Simulation summary

Formula; Symmetry; Method; Result
ZrPdAu; I4mm; r²SCAN; "EFG tensor eigenvalue V_zz for Zr -0.53 ×10²¹ V/m²; asymmetry parameter of the electric field gradient at Zr 0.00; magnitude of C_Q(Zr) 2.26 MHz; highest Zr NQR frequency 0.678 MHz; EFG tensor eigenvalue V_zz for Pd -5.09 ×10²¹ V/m²; asymmetry parameter of the electric field gradient at Pd 0.00"
LiVTe₂; C2/m, #12; r²SCAN; "minimum vanadium–tellurium bond distance d_min 2.78 Å; minimum lithium–tellurium bond distance d_min 2.93 Å"
Rb₂Eu₂SbAs; P4mm, #99; r2SCAN+rVV10 shifted to the HSE06 gap; "ordinary refractive index at 589 nm 2.10; n_c(589 nm) 2.35"
Gd₃Pd₇P₄; C2/m, #12; r²SCAN; "d(log moment)/d(log volume) 0.02; bulk modulus 139 GPa"
V₄Rh₄Pt₅; I4/m, #87; r²SCAN; modulus of the V atomic spin moment with SO coupling 0.87 μ_B
Sn₄OF₆; P2₁2₁2₁, #19; r²SCAN; "electron effective mass along a 1.4 m_e; electron effective mass along b 1.6 m_e; electron effective mass along the c axis 5.6 m_e"
SrCu₃; P6₃/mmc, #194; r²SCAN; formation energy from the elements -0.06 eV per atom
Sr₂Pd₄Sn₃Sb; P4̄m2, #115; r²SCAN; "absorptive part of the interband relative permittivity at 0.5 eV 49; absorptive part of the interband relative permittivity at 0.75 eV 43; absorptive part of the interband relative permittivity at 1 eV 45; absorptive part of the interband relative permittivity at 1.25 eV 29; absorptive part of the interband relative permittivity at 1.5 eV 16; absorptive part of the interband relative permittivity at 2 eV 9.0"
Hf2Ti3N4; P-3m1; r²SCAN; average volume per atom 11.5 Å^3/atom
Ca₂NiRh; R3m, #160; r2SCAN+rVV10; average interband contribution to Im(ε) in the 800–2500 nm range 22
C₆H₆CdN₄O₄; P1̄, #2; r2SCAN+rVV10; "G-modulus 6.3 GPa; tensile modulus 17.0 GPa; Poisson coefficient 0.35; crystallographic density D_x 2.34 g cm⁻³; bulk modulus 16.3 GPa; universal elastic anisotropy index 10"
SrY₅Zn₆; Cmmm, #65; r²SCAN; "σ_abs/V for a small spherical nanoparticle in water at λ = 400–700 nm 17 μm²/μm³; σ_abs/V for a small spherical nanoparticle in water at λ = 700–1350 nm 7.8 μm²/μm³"